Computed values

gas-phase dissociation GeH2(AsH3)⁻ (rearranged) → GeH(AsH3) + H⁻ by ωB97M-V//ωB97X-D3(BJ) (remark: not checked against measurements) → dissociation energy at 0 K 2.82 eV
amorphous Si₃N₄ surface with 4.3 NH₂ nm⁻² and 4.3 NH nm⁻², reaction Ru(tmm)(CO)3 → Ru(tmm)(CO)2* + CO (Ru(tmm)(CO)3 = tricarbonyl(trimethylenemethane)ruthenium) at a full inhibitor layer of 1,2,4-triazole (bound by triazole + NH2* → C2H2N3* + NH3; 3.4 per nm²), 1.16 nm² supercell by r²SCAN+rVV10 (remark: one patch of a glass that a learned potential made; the slab has a lower form) → QTAIM charge of the reacting Ru atom at the transition state 0.81 e
first transition state in the aqueous cleavage of the B-O bond of [B(OH)F2-OSiH3]⁻ (a cluster model of borosilicate glass) by water (helped by H3PO4), 3 further explicit waters, etchant at 1 mol/L, dissociative path; at this point: B-O breaks and H transfer by ωB97M-V/SMD//B3LYP-D4 → Wiberg bond index (WBI) for the B-O bond to the departing group 0.24, partial charge on the central B from IAO population analysis 1.06 e, leaving-oxygen IAO charge -0.83 e
an O vacancy with added H near the interface of amorphous Al2O3 on amorphous In3GaZn2O8, 0.4 Å into the amorphous In3GaZn2O8 from interface 1 by DFT-r2SCAN (remark: one site in one model; shallow levels aren't counted; the passivant doesn't stay bonded at the defect; its depth differs with its charge) → Fermi-level-independent charge state in the band gap of amorphous In₃GaZn₂O₈ 3 e
α-cristobalite SiO₂(101) with 4.9 Q³ silanols/nm², C atom (in C6H17HfN2O2; bonded to 3 H and C; one of 2 alike) of the adsorbed product of the step O-Hf(NEtMe)3* + H2O2 → O-Hf(NEtMe)2(OOH)* + HNEtMe (earlier: Hf(NEtMe)4 binds at O-H and loses NEtMe as HNEtMe), surface concentration Γ = 0.61 nm⁻² by r²SCAN on r²SCAN+rVV10 geometries (remark: the product may have lower forms) → C Bader charge (ground state) 0.04 e, Bader charge of C with the core hole (hole charge included) -1.07 e, adsorbate's uptake of Bader electrons in response to core ionisation (overstates the charge transfer) 0.05, full span of initial-state C 1s XPS shifts within the set of like atoms (highest − lowest) 0.12 eV
solid Zr(C17H33N2Si2)(Me) (C17H33N2Si2 has SMILES CC(C)(C)[N-][Si](C)(C)c1cc[c-]([Si](C)(C)[N-]C(C)(C)C)c1), molecular crystal, space group P21/c, 4 formula units per primitive cell by rev-vdW-DF2 → calculated density 1.295 g/cm³, lattice parameter (unique axis) 13.851 Å
Ru in P63/mmc, F trapped at a vacancy, vacancies in equilibrium, under 1 bar of F2, if no compound forms by RPBE on rescaled r²SCAN geometries (remark: not checked against measurements) → log10 of the fluorine solubility (atoms per host atom) at 100 °C -32.0, log10 of the fluorine solubility (atoms per host atom) at 400 °C -19.4, log10 of the fluorine solubility (atoms per host atom) at 800 °C -13.5
alpha-aluminum oxide in R3̄c, V_O defect, spin-polarized, total moment 1 μB at charge state -1 and 0 μB at charge state -2 by DFT-r2SCAN (remark: one charge is never the lowest (negative U); one charge would lose its carrier to a band; from an extrapolated curve; such values missed their lab check) → E_rel (q = -2, from the q = -1 geometry) 1.24 eV, electron–phonon coupling strength (Huang–Rhys factor) in charge state -2, from the geometry of charge state -1 22
amorphous oxide with a metal composition of In:Ga:Zn = 1:3:2, O atom (bonded to 2 Ga and 1 Zn; 3.00 Å from the defect) at interstitial H (charge -1; as H on metal; nearest metals Ga at 1.5 Å, Zn at 2.5 Å, In at 2.5 Å, Ga at 3.0 Å and Zn at 3.4 Å) by HSE06 on r²SCAN geometries (remark: such values missed their lab check; a learned potential made the glass; usually not the lowest form at this charge) → ¹⁷O C_Q 5.06 MHz
gas-phase EI fragmentation pathway PH₂Br + e⁻ → PHBr + H⁺ + 2e⁻ by ωB97M-V//ωB97X-D3(BJ) (remark: not checked against measurements) → thermochemical reaction threshold ΔE(0 K) 16.73 eV
H migration at Ir(111) (toward the bulk), 1.7 H/nm², most stable site at depth ≤ 2.15 Å → most stable site at 2.15–4.3 Å depth by BEEF-vdW on rescaled rev-vdW-DF2 geometries → overall barrier height excluding zero-point energy 0.33 eV
H-passivated Si(100)-2×1 surface made up of H–Si–Si–H dimers, band of the C-H stretch of CH2 bonded to C and N (the higher in wavenumber of 2 such; 2 modes per cell) at the reacting site after the step Si-H* + Hf(NEtMe)4 → Si-Hf(NEtMe)3* + HNEtMe, cell area 1.2 nm² by DFT-PBEsol (remark: the product may have lower forms) → average interatomic distance in the bonds that stretch 1.106 Å
single gas-phase pair of neutral Li and Al atoms, most stable electronic state found by scalar-relativistic r²SCAN → HOMO energy at 0.25 Å -6.66 eV, HOMO energy at 0.3 Å -6.78 eV, HOMO energy at 0.35 Å -6.40 eV, HOMO energy at 0.4 Å -5.62 eV, HOMO energy at 0.45 Å -5.29 eV, HOMO energy at 0.5 Å -5.22 eV
diamond-cubic germanium, Sn_Ge–Si_Ge center, at the measured lattice, charge 0, C3v symmetry, local vibrational mode: the 2nd highest of 2, mainly a stretch of Sn-Si by DFT-r2SCAN → harmonic wavenumber 377 cm-1, harmonic wavenumber for a supercell of 64 lattice sites with single-k-point sampling 366 cm-1, harmonic wavenumber for ²⁸Si → ³⁰Si isotopic substitution at the Si atom of the defect 367 cm-1
Sr-site-substituted SrTiO₃ in the perovskite structure (3 Ba per 4 f.u.), lowest arrangement found, (001) film clamped to the lattice of LaNiO3, space group P4mm, pseudocubic axes a ≤ b by DFT (LDA) (remark: not checked against measurements; for one orientation of the dopants; omits the quantum motion that keeps real SrTiO3 non-polar; includes local shifts around the defects) → average Ti polar off-centering along a 0.000 Å, average polar shift of Ti in the b direction 0.000 Å, mean Ti polar displacement along the c axis 0.280 Å
the gas-phase reaction GaF3(SMe2) → GaF3 + Me2S by a collision-limit estimate on ωB97M(2)//PBE0-D3(BJ) (remark: not checked against measurements) → upper limit of log10 k∞ (k∞ in s⁻¹) at 200 °C 3.5, upper limit of log10 k∞ (k∞ in s⁻¹) at 300 °C 6.0, upper limit of log10 k∞ (k∞ in s⁻¹) at 400 °C 7.7
O at the asymmetric 52.2° grain boundary (3 -4 0)/(2 -11 10) (Σ75) in CsCl-type NiAl, lowest arrangement found, 3.25 solute atoms per nm² by LAK + Landauer transport (remark: the same calculation in r2SCAN missed its lab check on pure metals' clean boundaries; a lower structure may exist; may depend on the cell's size; may not be converged) → resistance-area product 1.08 fΩ m², mean reflection coefficient for electrons arriving from the (3 4̄ 0) grain 52.3 %, mean reflection coefficient for electrons arriving from the (2 1̄1 10) grain 52.8 %, Landauer conductance per unit area 0.4882 ×10¹⁵ S/m²
substitutional F at a lattice site 2.3 Å below the stepped Mo(321) surface, F moves off-site on relaxation by rev-vdW-DF2 (remark: this method missed its lab check on pure metals) → energy to replace one molybdenum atom with fluorine, referred to gaseous HF less half a molecule of H₂ and to solid molybdenum 3.40 eV, E_segr from a like site at 4.0 Å depth to this site (negative if exothermic) -0.27 eV
H/MoSi₂(112) (tetragonal, Si termination, O precoverage 7.3 nm⁻²), surface cell area 1.24 nm² by r²SCAN+rVV10//rev-vdW-DF2 (remark: the same calculation in rev-vdW-DF2 missed its lab check on clean surfaces; the surface itself rearranges; the layer rearranges into a lower form than its reference; the layer has a lower arrangement that the search missed; may include a further rebuilding of the surface) → reaction energy of formation from gaseous H₂ -0.61 eV, change in adsorption energy relative to the clean surface (positive = weaker binding) 0.01 eV
gas-phase reaction SnMe(NMe2)3 + H2O → Sn(NMe2)3(OH) + CH4 by ωB97M(2)//PBE0-D3(BJ) (remark: not checked against measurements) → reaction enthalpy ΔH_r at T = 298 K -46.2 kJ mol⁻¹
substitutional chlorine impurity (Cl_O) in amorphous In-Ga-Zn-O of composition In:Ga:Zn = 1:4:1, at an O site with original Ga–O bond lengths of 1.83, 1.92 and 2.15 Å, E_F at the CBM, referenced to ½Cl₂ and ½O₂ by DFT-r2SCAN (remark: a learned potential made the glass; not checked against measurements; one site in one model) → formation energy in charge state +1 1.86 eV
reaction Cu(Me-amd)* + O* → Cu(CH3NC(CH3)NCH2)* + OH* on Cu(111), Me-amd: N,N'-dimethylacetamidinate by r²SCAN+rVV10//rev-vdW-DF2 (remark: this method puts whole depositions too far uphill) → reaction energy relative to isolated adsorbed species, without coadsorbate interactions -0.05 eV
wurtzite gallium(III) nitride in P6₃mc, O_N–Li_Ga center, most stable configuration of each charge state by DD-r²SCAN (remark: not checked against measurements) → relaxation volume in charge state -1 with the Fermi level at the valence band maximum 0.3 Å3, relaxation volume for q = -1, E_F at the CBM -5.8 Å3, biaxial strain coefficient of the formation energy ((001) plane, tensile strain positive) in charge state -1, Fermi energy at the valence-band maximum 8 meV/%, strain derivative of the defect formation energy for uniaxial stress along [100] (tensile strain positive), charge state -1, E_F at the VBM, minimum over defect orientations 0 meV/%, max. dE_f/dε over orientations (uniaxial stress ∥ [100], tensile ε > 0, q = -1, E_F = E_VBM) 8 meV/%
amorphous oxide with a metal composition of In:Ga:Zn = 4:1:1, O atom (of a hydroxyl; neighbours Zn at 2.05 Å (which has 4 O), In at 2.16 Å (6 O), In at 2.16 Å (6 O); H at 1.015 Å; 1.01 Å from the defect) at interstitial H (charge +1; as a hydroxyl; nearest metals Zn at 2.2 Å, Zn at 2.3 Å, In at 2.7 Å, In at 2.7 Å and In at 2.8 Å), spectral broadening 1 eV, measured ZnO peak used as the energy calibration standard by r²SCAN with half a core hole (remark: such values missed their lab check; a learned potential made the glass; includes a lasting rearrangement of the glass) → O K-edge XANES onset energy at σ = 0.25 Mb 533.09 eV, center of mass of the O K-edge XAS spectrum between 528 and 548 eV 540.39 eV, position of the 1st of 3 absorption peaks at the O K edge 534.5 eV, position of the 2nd of 3 oxygen K-edge absorption peaks 538.2 eV, hν at O K-edge XAS peak 3 of 3 541.1 eV